DFT results

| Crystal | Symmetry | Case | Theory | Remark | Result |
|---|---|---|---|---|---|
| ordered MnGa0.2Al0.8 | P4/mmm, #123 | - | DFT-PBEsol | - | lowest zone-centre optic mode frequency (negative when imaginary) 92.28 cm-1 |
| Lu2Ir5B4 | Fmmm | - | DFT-r2SCAN | - | calculated bandgap energy 0.00 eV |
| Zr3Ga2 | P4/mbm | - | HSE03 | - | calculated bandgap energy 0.00 eV |
| MnNi4Ge6 | I-42m | - | DFT-HSE06 | - | calculated bandgap energy 0.00 eV |
| Si3C2Sn | P3m1 | at 8 GPa | r²SCAN-L | - | density of electronic states g(E) within roughly 0.4 eV on either side of the Fermi level 0.120 states/eV per atom |
| hafnium zirconium tantalum sulfide (HfZrTaS6) | - | atomically thin sheet | AM05 | doubtful | workfunction 5.32 eV |
| Sc4NiPt2Au | R-3m | - | MVS | - | density of electronic states g(E) within roughly 0.2 eV on either side of the Fermi level 0.620 states/eV per atom |
| strontium chromium fluoride (SrCrF4) | I4/mcm, #140 | magnetic ordering: ferromagnetic | DFT-PBEsol | - | net magnetization 0.67 μB/atom |